[optB86b-vdW] monolayer GaSe-type AlS on a polar monolayer of CuInP2S6, √3×√3 on 1×1 cells, rotated by 30°, the polar layer strained to fit, the polar layer's dipole towards GaSe-type AlS, which lies on its side with the Cu (remark: not checked against measurements; this method probably binds layers somewhat too strongly): interlayer binding energy = 20.93 meV/Å²
[optB86b-vdW] bilayer of α-In2Se3-type In2Te3 (fourfold side down) on α-In2Se3-type In2Te3 (fourfold side up) sliding from AcBbA BaAcB to AcBbA CbBaC stacking, site order: bottom to top, uppercase = anion (remark: not checked against measurements; sensitive to the choice of valence shells): interlayer binding energy (in AcBbA CbBaC stacking) = 19.11 meV/Å²
[rev-vdW-DF2] bilayer of H-WSeTe (Te-W-Se from the bottom) on H-WSeTe (Se-W-Te from the bottom) sliding from AbA BcB to AbA CaC stacking, site order: bottom to top, uppercase = anion (remark: not checked against measurements; sensitive to the choice of valence shells): interlayer binding energy = 22.30 meV/Å², sliding barrier = 17.16 meV per unit cell, sliding barrier per area = 1.700 meV/Å², peak interlayer shear stress = 436 MPa
[rev-vdW-DF2] parallel WSi₂N₄ bilayer with the top layer sliding from AbBcBbA BcCaCcB to AbBcBbA CaAbAaC stacking, with -2% biaxial strain applied, stacking notation starts at the bottom, capitals mark anions (remark: not checked against measurements; this method probably binds layers somewhat too strongly): interlayer binding energy = 23.39 meV/Å², sliding barrier = 9.84 meV per unit cell, sliding barrier per area = 1.399 meV/Å²
[optB86b-vdW] 4-layer stack of H-MoTe2 in AbA BcB CaC BcB stacking, site order: bottom to top, uppercase = anion (remark: not checked against measurements; sensitive to the choice of valence shells): interlayer binding energy (per interface) = 24.89 meV/Å²
[optB86b-vdW] monolayer SnS₂ supported by a polar CuBiP₂S₆ monolayer, √3×√3/1×1 supercell, twist angle 30°, polar layer strained to match, its polarization pointing away from SnS₂, which is on its Cu-free side (remark: not checked against measurements; this method probably binds layers somewhat too strongly): interlayer binding energy = 19.23 meV/Å²
[LDA] a parallel bilayer of CdCl2 sliding from AbC AbC to AbC BcA stacking, sites lettered from the bottom, anions in capitals (remark: not checked against measurements; the LDA lacks long-range dispersion): interlayer binding energy (in AbC BcA stacking) = 7.08 meV/Å²
[LDA] a bilayer of GaSe-type GaInSe2 (Se-In-Ga-Se from the bottom) on GaSe-type GaInSe2 (Se-Ga-In-Se from the bottom) sliding from AbbA BaaB to AbbA CbbC stacking, sites lettered from the bottom, anions in capitals (remark: not checked against measurements; the LDA lacks long-range dispersion): interlayer binding energy (in AbbA BaaB stacking) = 9.65 meV/Å²
[rev-vdW-DF2] monolayer BN on a polar monolayer of α-In2Se3-type Ga2Se3, √7×√7 on √3×√3 cells, rotated by 11°, the polar layer strained to fit, the polar layer's dipole towards BN, which lies on its fourfold side (remark: not checked against measurements; sensitive to the choice of valence shells): interlayer binding energy = 14.77 meV/Å², interlayer spacing between the facing atomic planes = 3.470 Å
[r2SCAN+rVV10] bilayer of GaSe-type GaInSe2 (Se-In-Ga-Se from the bottom) on SnSe2 sliding from AbC AbbA to AbC BccB stacking, site order bottom to top, uppercase = anion, coherently strained layers (remark: not checked against measurements): interlayer binding energy (in AbC AbbA stacking) = 15.41 meV/Å², sliding barrier (out of AbC AbbA stacking) = 16.18 meV per unit cell, sliding barrier per area (out of AbC AbbA stacking) = 1.264 meV/Å², sliding barrier (out of AbC BccB stacking) = 15.48 meV per unit cell
[rev-vdW-DF2] a bilayer of α-In2Se3-type In2S3 (fourfold side up) on α-In2Se3-type In2S3 (fourfold side down) sliding from AbBcA BaCcB to AbBcA CbAaC stacking, at +4% biaxial strain, sites lettered from the bottom, anions in capitals (remark: not checked against measurements; this method probably binds layers somewhat too strongly): interlayer binding energy = 17.27 meV/Å²
[rev-vdW-DF2] a bilayer of ZrSSe (S-Zr-Se from the bottom) sliding from AbC AbC to AbC BcA stacking, sites lettered from the bottom, anions in capitals (remark: not checked against measurements; sensitive to the choice of valence shells): interlayer binding energy (in AbC AbC stacking) = 19.80 meV/Å², sliding barrier (out of AbC AbC stacking) = 34.33 meV per unit cell, sliding barrier per area (out of AbC AbC stacking) = 2.876 meV/Å², sliding barrier (out of AbC BcA stacking) = 2.50 meV per unit cell, peak interlayer shear stress (out of AbC AbC stacking) = 511 MPa
[LDA] GaSe-type AlSe in a parallel bilayer, interlayer slip from the AbbA BccB to the AbbA CaaC stacking, site order: bottom to top, uppercase = anion (remark: not checked against measurements; the LDA lacks long-range dispersion): interlayer binding energy = 8.23 meV/Å²
[LDA] a 6-layer stack of WS2 in AbA BcB CaC AbA BcB AbA stacking, sites lettered from the bottom, anions in capitals (remark: not checked against measurements; the LDA lacks long-range dispersion): interlayer binding energy (per interface) = 12.10 meV/Å²
[optB86b-vdW] monolayer WSe₂ sandwiched between two MoSe₂ monolayers in the AbA CaC AbA configuration, site order bottom to top, uppercase = anion, coherently strained layers (remark: not checked against measurements; sensitive to the choice of valence shells): interlayer binding energy (per interface) = 24.84 meV/Å²
[r2SCAN+rVV10] bilayer of GaSe-type Ga2SSe (S-Ga-Ga-Se from the bottom) on HfS2 sliding from AbC AccA to AbC BaaB stacking, site order bottom to top, uppercase = anion, coherently strained layers (remark: not checked against measurements): interlayer binding energy (in AbC AccA stacking) = 16.01 meV/Å², sliding barrier (out of AbC AccA stacking) = 18.22 meV per unit cell, sliding barrier per area (out of AbC AccA stacking) = 1.583 meV/Å², sliding barrier (out of AbC BaaB stacking) = 8.53 meV per unit cell
[r2SCAN+rVV10] monolayer PtS₂ supported by a polar CuBiP₂S₆ monolayer, √3×√3/1×1 supercell, twist angle 30°, polar layer strained to match, its polarization pointing away from PtS₂, which is on its Cu-free side (remark: not checked against measurements): interlayer binding energy = 17.37 meV/Å², interlayer spacing between the facing atomic planes = 3.090 Å, electrostatic potential step (vacuum above minus below) = -0.448 V, electron transfer from the polar layer to PtS2 = 5.61 ×10¹² cm⁻²
[optB86b-vdW] monolayer HfSe₂ supported by a polar CuInP₂Se₆ monolayer, commensurate √3×√3/1×1 stack, 30° relative rotation, matching strain applied to the polar layer, its dipole moment directed towards HfSe₂, which faces its copper side (remark: not checked against measurements; sensitive to the choice of valence shells): interlayer binding energy = 22.27 meV/Å², interlayer spacing between the facing atomic planes = 3.120 Å
[optB86b-vdW] antiparallel bilayer of H-WTe2 sliding from AbA BaB to AbA CbC stacking, site order: bottom to top, uppercase = anion (remark: not checked against measurements; sensitive to the choice of valence shells): interlayer binding energy (in AbA BaB stacking) = 26.06 meV/Å², sliding barrier (out of AbA BaB stacking) = 49.63 meV per unit cell, sliding barrier per area (out of AbA BaB stacking) = 4.607 meV/Å², sliding barrier (out of AbA CbC stacking) = 2.09 meV per unit cell, peak interlayer shear stress (out of AbA BaB stacking) = 839 MPa
[optB86b-vdW] parallel two-layer GaSe with the top layer sliding from BccB to CaaC over an AbbA bottom layer, with -2% biaxial strain applied, stacking notation starts at the bottom, capitals mark anions (remark: not checked against measurements; sensitive to the choice of valence shells): interlayer binding energy = 18.84 meV/Å², sliding barrier = 13.05 meV per unit cell, sliding barrier per area = 1.102 meV/Å², peak interlayer shear stress = 259 MPa
[rev-vdW-DF2] InSe 4-layer slab, AbbA/BccB/CaaC/BccB stacking, site order: bottom to top, uppercase = anion (remark: not checked against measurements; sensitive to the choice of valence shells): interlayer binding energy (per interface) = 15.87 meV/Å²
[optB86b-vdW] 5-layer MoS₂ multilayer stacked AbA BcB CaC AbA BaB from the bottom up, site order: bottom to top, uppercase = anion (remark: not checked against measurements; this method probably binds layers somewhat too strongly): interlayer binding energy (per interface) = 25.26 meV/Å²
[r2SCAN+rVV10] antiparallel bilayer of GaSe-type AlS sliding from AbbA BaaB to AbbA CbbC stacking, site order: bottom to top, uppercase = anion (remark: not checked against measurements): interlayer binding energy (in AbbA BaaB stacking) = 14.67 meV/Å², sliding barrier (out of AbbA BaaB stacking) = 12.94 meV per unit cell, sliding barrier per area (out of AbbA BaaB stacking) = 1.181 meV/Å², sliding barrier (out of AbbA CbbC stacking) = 9.14 meV per unit cell, peak interlayer shear stress (out of AbbA BaaB stacking) = 269 MPa
[optB86b-vdW] monolayer boron phosphide on a polar monolayer of α-In2Se3-type Ga2S3, 2×2 on √3×√3 cells, rotated by 30°, the polar layer strained to fit, the polar layer's dipole away from boron phosphide, which lies on its sixfold side (remark: not checked against measurements; rough, as the gap is nearly or fully closed; this method probably binds layers somewhat too strongly): interlayer binding energy = 18.68 meV/Å²